Formula, System, Theory, "d(Si_ads–Co_surf), shortest [Å]", Shortest adsorbate-surface Si-Si bond length [Å], "d(H_ads–Co_surf), shortest [Å]", Longest Si-H bond length in the adsorbate [Å], Si–Cl bond length in the adsorbate [Å]
"SiH2Cl/CoSi(100) (Co/Si termination, acac precoverage 2.6 × 10¹⁴ cm⁻²)", "1.56 nm² cell, acac: acetylacetonate", rev-vdW-DF2, 2.21, 2.72, 1.54, 1.75, 2.13